{"compound": "amorphous Si₃N₄ surface with 4.3 NH₂ nm⁻² and 4.3 NH nm⁻²", "system": "1-hexyne adsorbed, in-plane cell area 1.16 nm²", "method": "r²SCAN+rVV10", "remark": "one patch of a glass that a learned potential made; the slab has a lower form", "shortest distance from the molecule's H to the surface's N [Å]": 2.19, "net Bader charge of the adsorbed molecule [e]": -0.01}